Computed values

product complex of the gas-phase abstraction TiCpCl3 + GeH3 → TiCpCl2 + GeH3Cl, spin doublet; ωB97X-D3(BJ); scissile Ti–Cl bond distance: 2.55 Å; Mayer bond order of the Ti–Cl bond broken in the reaction: 0.41; distance between the Ge and Cl atoms that become bonded in the reaction: 2.22 Å; Mayer bond order of the new Ge–Cl bond made by the reaction: 0.78
reaction intermediate of Ti(CH3)Cl3 + Al(C2H5)3 → Ti(C2H5)(CH3)Cl2 + Al(C2H5)2Cl (ligand exchange, gas phase), singlet state, after bond formation but before bond cleavage; ωB97X-D3(BJ); scissile Ti–Cl bond distance: 2.55 Å; Mayer bond order of the Ti–Cl bond broken in the reaction: 0.52; scissile Al–C bond distance: 2.03 Å; Mayer bond order of the Al–C bond broken in the reaction: 0.65; distance between the Ti and C atoms that become bonded in the reaction: 2.43 Å; Mayer bond order of the new Ti–C bond made by the reaction: 0.49
gas-phase protolysis TiCpCl3 + HI → TiCpCl2I + HCl; ωB97X-D3(BJ); r(Ti–Cl) of the reacting bond in the first reactant: 2.21 Å; Mayer bond order (MBO) of the reactive Ti–Cl bond in the first reactant: 1.14; Ti partial charge in the first reactant (Hirshfeld scheme): 0.35 e; H–I interatomic distance for the bond undergoing reaction in the second reactant: 1.61 Å; H–I Mayer bond order in the second reactant (reacting bond): 0.99
reactant complex of the gas-phase ligand exchange TiH(N(CH3)2)2Cl + SiH4 → TiH2(N(CH3)2)2 + SiH3Cl, in the singlet electronic state; ωB97X-D3(BJ); scissile Ti–Cl bond distance: 2.25 Å; Mayer bond order of the Ti–Cl bond broken in the reaction: 0.97; scissile Si–H bond distance: 1.49 Å; Mayer bond order of the Si–H bond broken in the reaction: 0.92; distance between the Ti and H atoms that become bonded in the reaction: 2.90 Å; Mayer bond order of the new Ti–H bond made by the reaction: 0.04